Computed values

With LDA, we obtain for the trigonal Co5Pd(10-10) surface (P-3m1, No. 164) (film 4.4 angstroms in thickness) (remark: doubtful: it includes the strain energy of another functional's geometry) a surface energy of 2.93 J/m².

With PBEsol, we obtain for the tetragonal Mg2AuSn(110) surface (P4/mmm, No. 123) (film 6.9 angstroms in thickness) a surface energy of 0.79 J/m².